Computed values

Crystal	Space group	System	Theory	Remark	Result
InPdZrLi	F-43m, #216	Hg_In defect, 1/8 substitution	hybrid DFT (HSE06)	-	calculated maximum bandgap in the neighbourhood of the Fermi energy 0.784 eV; calculated HOMO-LUMO energy gap ΔEHL 0.000 eV
AgGa2AsSe2	I-4m2	(100) surface, 4.0 Å film	WC	doubtful: the gap is so narrow that the bands may be crossed or inverted	calculated band gap Eg 0.07 eV
HgCd₂SeTe₂	Cm, #8	-	Stillinger-Weber (force field)	-	arithmetic mean of the Voigt and Reuss shear moduli 20.36 GPa; VRH Young's modulus 53.18 GPa; Poisson's ratio νH in the Hill approximation 0.306; longitudinal wave speed cL in a polycrystal 3.316 km s⁻¹; polycrystalline shear wave velocity 1.753 km s⁻¹; Debye temperature from elastic wave velocities 184.3 K
TaS2H	R3m	-	DD-RSH-CAM	-	calculated maximum bandgap in the neighbourhood of the Fermi energy 2.727 eV; calculated HOMO-LUMO energy gap ΔEHL 2.727 eV
CuScSSe(100) surface	C2/m, #12	slab thickness = 12.4 Å	vdW-DF3-opt1	-	calculated band gap Eg 0.75 eV
CsKNa2Te2	P4mm	As substituting for Te (site 2 of 2), 1 in 8	DFT (LDA)	doubtful: it includes the strain energy of another functional's geometry	ΔE_sub 2.62 eV
Zn₂BeMgTe₄	P3m1, #156	neutral V_Te defect (next to 3 Mg and 1 Zn), 32 atoms per supercell, pure elements as reference	DFT (LDA)	doubtful: it includes the strain energy of another functional's geometry	formation energy E_f 3.14 eV
FeSc₃C₃	Cmcm, #63	neutral V_Fe defect, 28 atoms per supercell, pure elements as reference	DFT (r2SCAN)	doubtful: it includes the strain energy of another functional's geometry	formation energy E_f 4.29 eV
Al₆Ni₃Co₂Ru	Pmm2, #25	-	PBEsol+SOC	-	electronic density of states near the Fermi level (within about 0.4 eV) 0.444 states/eV per atom; maximum site-projected spin moment 0.435 μ_B; largest orbital moment magnitude on any atom 0.020 μ_B
AlGa₆InP₈	P1, #1	neutral V_P defect (site 6 of 8), 32 atoms per supercell, pure elements as reference	DFT (LDA)	doubtful: it includes the strain energy of another functional's geometry	formation energy E_f 2.21 eV
Ti₃Te	-	(111)-oriented slab, ~7 Å thick, outermost Ti replaced by Hf	MS1	-	WF 3.95 eV
AuCuAl	Ama2	neutral Cu vacancy, 36-atom cell	DFT-PBEsol	-	electronic density of states near the Fermi level (within about 0.4 eV) 0.270 states/eV per atom